| compound | space group | case | method | remark | result |
|---|---|---|---|---|---|
| Ga–O bond cleavage in Ga(OH)$_{2}$(H$_{2}$O)-OGa(OH)$_{2}$(H$_{2}$O) (Ga$_{2}$O$_{3}$ cluster model) by acetic acid in aqueous solution | - | 3 further explicit waters, etchant at 1 mol/L, a path on which the metal first binds the new group | LC-ωPBE-D3(BJ)/SMD//B3LYP-D4 | this method missed its lab check; the metal has fewer neighbors than in many solids, so may react far more easily than its film; the metal may hold too few waters; ωB97M-V's barriers on metals are below measured ones; forms with a further bridge, which can be much lower, were left out | log₁₀(k$_{TST}$/s⁻¹) per bond (25 °C, [etchant] = 1 M) 4.9 |
| a-InGaZnO$_{4}$ terminated by OH at an areal density of 6.9 nm⁻² | - | band of the bend of OH bonded to Ga and In (the lower in wavenumber of 2 such; one mode per cell) at the reacting site after the step O-H* + HfCl4 → O-HfCl3* + HCl, 1.2 nm² cell | rev-vdW-DF2 | not checked against measurements; one small patch, and a learned potential made the glass; the product may have lower forms | I$_{IR}$ per cell (E ⊥ surface) 0.0 km/mol |
| oxygen vacancy in amorphous gallium–zinc oxide (Ga:Zn atomic ratio 1:2) | - | - | DFT-HSE06 | a learned potential made the glass; not checked against measurements; the RPA puts such levels lower in energy | standard deviation among sites of the thermodynamic charge transition level (+2/0) 0.29 eV |
| thermal ALD of MoSi2 on Si-terminated hexagonal MoSi2(10-11) from MoH2Cp2, then Si2Cl6, then H2 | - | doses: 10 Pa for 2 s then 100 Pa for 10 s then 100 Pa for 10 s, with 5 s purges | a mean-field microkinetic model on r²SCAN+rVV10//rev-vdW-DF2 (worse than guessing on published processes) | this model missed its lab check; growth from the precursor alone may be false; the model has no sink for the precursor's carbon, so any that stays limits growth; no growth of MoSi2, with solid C favoured; that may be false, as this functional puts deposition too far uphill | net growth per cycle (GPC) of Mo at 200 °C 0.00 atoms/nm²; net growth per cycle (GPC) of Si at 200 °C 0.00 atoms/nm²; net growth per cycle (GPC) of Mo at 300 °C 0.00 atoms/nm²; net growth per cycle (GPC) of Si at 300 °C 0.00 atoms/nm² |
| Ni | Fm$\bar{3}$m, no. 225 | - | RPBE on rescaled PBEsol geometries | - | Fermi-level density of states D(E$_{F}$) of the bulk crystal 1.73 states/(eV atom) |
| a single Pb adatom on bare NiSi(010), in the setting Pnma, whose b is the shortest axis | - | - | r²SCAN+rVV10 | the thin slab distorts; the surface is metastable, as it has a lower form | minimum adatom–Ni distance in the ground-state adsorption geometry 2.72 Å; h$_{ad}$ at the global-minimum site (zero at the clean surface's outermost atom) 1.60 Å; Bader charge at the most stable site 0.40 e; absolute value of the Hirshfeld-projected spin moment on the adatom, most stable site 0.00 μB |
| Al(CH3)2 adsorbed on Al-terminated θ-CuAl2(001) precovered with 1.1 iPr-amd per nm² | - | 1.83 nm² cell, iPr-amd: N,N'-diisopropylacetamidinate | rev-vdW-DF2 | this method missed its lab check on clean surfaces; the clean surface's cell may differ in width | E$_{ads}$ − E$_{ads}$(clean surface), positive if weaker -0.01 eV |
| rutile TiO2 | P42/mnm | Fe on Ti's site, charge -1, spin 5/2, about D2h symmetry, nucleus: O with 3 Ti at 1.95 to 1.98 Å, 4.52 Å from the atom with the most spin, mean of 2 alike | r²SCAN on HSE06 geometries | - | C$_{Q}$(¹⁷O) 1.30 MHz; atomic spin population (Voronoi partitioning) 0.004 electrons |
| unpassivated clean GaAs(110) surface | - | reaction H2S(g) → SH* + H* (dissociative adsorption; SH goes to the Ga atom and H to the As atom) at two top atoms that face each other across a trough (bare Ga and bare As), 1.35 nm² cell | transition-state theory on RPBE//r²SCAN+rVV10 | r2SCAN+rVV10 missed its lab check on barriers | log10 r (r in s⁻¹ per free site), from the gas phase at 1 Torr and 400 °C 1.3; log10 r (r in s⁻¹ per free site), from the gas phase at 1 Torr and 550 °C 1.4; log10 r (r in s⁻¹ per free site), from the gas phase at 1 Torr and 700 °C 1.5 |
| wurtzite AlN | P63mc | Ca on Al's site next to interstitial H, charge -1, spin 1/2, about Cs symmetry, nucleus: N with 4 Al at 1.90 to 1.94 Å, 2.29 Å from the atom with the most spin | r²SCAN on HSE06 geometries | this charge is never the stable one; in a test radical the isotropic part was over 25% off the all-electron value | ¹⁴N isotropic hyperfine coupling constant 11.7 MHz; axial part b of the ¹⁴N hyperfine interaction (A∥ = a$_{iso}$ + 2b) 3.39 MHz |
| monoclinic HfO$_{2}$ | - | H$_\text{i}$-Sr$_\text{Hf}$, charge 0, spin 1/2, about C1 symmetry, nucleus: Hf with 7 O at 1.97 to 2.32 Å, 2.1 Å from the atom with the most spin | DD-PBE0 on HSE06 geometries | this charge is never the stable one; the isotropic part lacks core polarization | Hf-177 isotropic HFCC -22.4 MHz; axial part (A∥ − A$_{iso}$)/2 of the ¹⁷⁷Hf hyperfine tensor -1.05 MHz |
| SiH$_{3}$CH$_{3}$* → SiH$_{2}$CH$_{3}$* + H* on C-precovered, Si-terminated Mo$_{3}$Si(110) (11.1 C/nm²) | - | 1.35 nm² cell | harmonic transition-state theory on r²SCAN+rVV10//rev-vdW-DF2 | the same calculation in rev-vdW-DF2 missed its lab check on clean surfaces' barriers; the surface itself rearranges; the layer rearranges into a lower form than its reference; an adsorbed state may be short-lived; it may split as it lands; the layer has a lower arrangement that the search missed; counts from the reactant's rearranged layer; may include a further rebuilding of the surface | log10(k$_{1}$/s⁻¹), forward step, T = 200 °C 7.6; log10(k$_{1}$/s⁻¹), forward step, T = 300 °C 8.3; log10(k$_{1}$/s⁻¹), forward step, T = 400 °C 8.8 |